Calculated properties

Al0.75Sc0.25N in the rock-salt (B1) structure with O replacing 12.5% of the anions and 4.17% of the cation sites left vacant for charge compensation, fully relaxed, single Al34Sc12N42O6 SQS; GGA-PBEsol (remark: not checked against measurements); lattice parameter a 4.167 angstrom
the 180° domain wall on (10-10) in wurtzite Al0.500Mg0.250Hf0.250N, the zigzag inversion boundary IDB*, one random arrangement of 216 sites; r²SCAN+rVV10; lattice parameter a of a single domain 3.316 angstrom; cell length c (monodomain) 5.001 angstrom